When Ti5N6 in C2/m, monoclinic is calculated with r2SCAN, the mean surface energy of the equilibrium shape is 1.26 J/m², the share of the equilibrium shape on its main form of face is 54 %, the flatness of the equilibrium shape is 1.09, the elongation of the equilibrium shape is 1, the sphericity of the equilibrium shape is 0.83 and the formation energy of a 5 nm particle is -1.646 eV per atom.
We ran r²SCAN+rVV10 on Zr5TlB8Bi in P3m1, trigonal and found that its mean surface energy of the equilibrium shape is 0.72 J/m², its share of the equilibrium shape on its main form of face is 81 %, its flatness of the equilibrium shape is 7.78, its elongation of the equilibrium shape is 1, its sphericity of the equilibrium shape is 0.50 and its formation energy of a 5 nm particle is -0.725 eV per atom.
We ran r2SCAN on TlVO3 in P-1 and found that its mean surface energy of the equilibrium shape is 0.21 J/m², its share of the equilibrium shape on its main form of face is 31 %, its flatness of the equilibrium shape is 1.09, its elongation of the equilibrium shape is 1.7, its sphericity of the equilibrium shape is 0.83 and its formation energy of a 5 nm particle is -2.065 eV per atom.
In experiments on Si (Fd-3m), the surface energy is 1.24 J/m². We ran r2SCAN on open-framework Si (Si24) and found that its mean surface energy of the equilibrium shape is 1.28 J/m², its share of the equilibrium shape on its main form of face is 22 %, its flatness of the equilibrium shape is 1.05, its elongation of the equilibrium shape is 1.15, its sphericity of the equilibrium shape is 0.95 and its formation energy of a 5 nm particle is 0.328 eV per atom.